[the study of adsorption in HSE06 (starting from r2SCAN's structures)] Sc5Si2Sb2 (space group #64), (100) facet: adsorption energy of O by HSE06 = -2.21 eV
[the study of adsorption in HSE06 (starting from r2SCAN's structures)] Ti4Ta3Hg2B12 (space group R-3m), (0001) surface: adsorption energy of O by HSE06 = 2.52 eV
[the study of adsorption in HSE06 (starting from r2SCAN+rVV10's structures)] ZnPtSe2 (space group #131), (001) facet: adsorption energy of O by HSE06 = 2.32 eV, adsorption energy of S by HSE06 = 0.88 eV, adsorption energy of O less that of S by HSE06 = 1.45 eV
[the study of adsorption in HSE06 (starting from r2SCAN's structures)] HgAl4 (space group P21/m), (001) surface: adsorption energy of O by HSE06 = 2.78 eV
[the study of adsorption in HSE06 (starting from r2SCAN's structures)] Nb3Cd (space group #129), (001) facet: adsorption energy of O by HSE06 = -0.01 eV
[the study of adsorption in HSE06 (starting from r2SCAN+rVV10's structures)] Cu3TaTe2Se2 (space group F-43m), (100) surface: adsorption energy of O by HSE06 = 1.44 eV, adsorption energy of S by HSE06 = 0.86 eV, adsorption energy of O less that of S by HSE06 = 0.58 eV